Computed values

HfZrO4 [P21, #4] ((100) in-plane biaxial strain of +1.6%, no out-of-plane cell relaxation) was studied in PBE, where its calculated minimum direct band gap equals 3.788 eV.
Ca6As2Cl3Br3 [Pmmm, #47] ((001) biaxial strain, ε = -1.5%) was studied in PBEsol, where its directional harmonic mean hole mass ⟨1/m_h*⟩⁻¹ equals 0.350 mₑ, its total energy per atom referenced to zero strain equals 4.775 meV/atom and its average in-plane stress (σ_xx + σ_yy)/2 (tensile > 0) equals -1.710 GPa.
Sc2InN3 [P-3m1, #164] was studied in LDA, where its calculated minimum direct band gap equals 1.363 eV.
Zn5S3SeTe [C2221, #20] was studied in PET-OMAD-S (machine-learned potential), where its isotropic shear modulus μ (Hill approximation) equals 29.98 GPa, its VRH Young's modulus equals 78.21 GPa, its highest zone-center phonon frequency of the computed cell equals 312.0 cm⁻¹ and its relative energy vs. Imm2 ordering equals -1.431 meV/atom.
V10BC9 [P3m1, #156] was studied in PBE, where its magnetization M equals 0.00 μB per atom.
Within HSE06+D3(BJ)-ATM, TiSiO4 [C2, #5] is found to have a calculated band gap E_g of 5.66 eV.
Nb2AlCN2 [I4mm, #107] was studied in MS2, where its DOS within ~0.2 eV of E_F equals 0.269 states/eV per atom.
SnCdSi2O6 [C2/c, #15] was studied in r2SCAN, where its ρ_calc equals 4.951 g/cm³, its mean nearest-neighbour (NN) spacing equals 1.749 angstrom, its a-axis length equals 10.66 angstrom, its b equals 9.178 angstrom, its c-axis length equals 5.440 angstrom and its conventional unit cell angle β equals 105.0 °.
A freestanding sheet of AgGaSeTe was studied in PBEsol (remark: doubtful), where its work function equals 4.82 eV.
SmY2Fe2Co7 [R-3m, #166] was studied in PBE, where its average volume per atom equals 14.9 Å³ per atom.
Ga3AsSb2 [Cc, #9] (P1-ordered) was studied in PBE (remark: doubtful: it includes the strain energy of another functional's geometry), where its relative energy vs. Imm2 ordering equals -1.310 meV/atom.
SbAs [R3m, #160] (+1.5% [11-20]/[0001] shear strain) was studied in SevenNet-l3i5 (machine-learned potential) (remark: without LO-TO splitting), where its highest Γ-point phonon frequency equals 191 cm⁻¹.
InGa3Al2N6 [Pm, #6] (+2% strain along [010], no Poisson relaxation) was studied in HSE06@PBE, where its calculated band gap E_g equals 2.65 eV.
Mg2PBr [P-6m2, #187] was studied in PBEsol, where its single-crystal elastic constant C13 equals 23.26 GPa, its single-crystal elastic constant C33 equals 121.3 GPa, its single-crystal elastic constant C44 equals 23.09 GPa and its polycrystalline Poisson's ratio ν (Hill average) equals 0.368.
Within r2SCAN, Sr2RuSnO6 [I4/m, #87] (remark: not the ground state) is found to have an E_f of -2.22 eV atom⁻¹.
Within PET-MAD-S 1.6+D3(BJ) (machine-learned potential), Bi2Sb2Se3Te3 [Cm, #8] (at 1.5 GPa) is found to have an average volume per atom of 29.6 Å³ per atom.